AM05 gives the (100) RuCo<sub>2</sub>Ni<sub>2</sub> surface in C2/m (10.8 Å film) an E<sub>vac</sub> − E<sub>F</sub> of 4.7 eV.